Calculated properties

NaMgBO3 [C2/c], neutral Na vacancy, 36-atom cell, from the pure elements | SevenNet-l3i5 (machine-learned potential) | energy of formation 3.5 eV
tetragonal perovskite BaTiO$_3$ | DFT-PBEsol (remark: doubtful) | lattice parameter c 4.070 angstrom [observed: a = 3.992, c = 4.036 Å (tetragonal perovskite, 298 K)]